Computed values

Compound, Symmetry, System, Theory, Result
BiCdO2Br, "Pnma, #62", -, "r2SCAN with the gap of HSE06, with independent particles", optical constant k of the film at 193 nm 1.21; film refractive index at 193 nm 2.43
TiPdSn, "P-4m2, #115", (100) facet, PBEsol, vacuum work function 4.30 eV